Calculated properties

At the PBEsol + Landauer transport level, Sn at the Σ9 (114)[1-10] symmetric tilt grain boundary in bcc Mo (substituting for Mo, 4.75 solute atoms per nm²) (remark: the same calculation in r2SCAN missed its lab check on pure metals' clean boundaries; may not be converged) shows a segregation-induced change in GB specific resistance of 0.281 fΩ m², an ASR (area-specific resistance) of 1.12 fΩ m², a 1 − T̄ (T̄ = mean electron transmission probability) of 58.6 % and a ballistic Landauer conductance per unit area of 0.5235 ×10¹⁵ S/m².